amorphous InGaZnO4, O atom (bonded to 1 In, 2 Ga and 1 Zn; 3.45 Å from the defect) at interstitial H (charge +1; as a hydroxyl; nearest metals Zn at 2.2 Å, Zn at 2.4 Å, Zn at 2.7 Å, In at 2.7 Å and In at 2.9 Å) by LAK on r2SCAN geometries (remark: such values missed their lab check; a learned potential made the glass) → ¹⁷O quadrupole coupling constant (C_Q) -2.67 MHz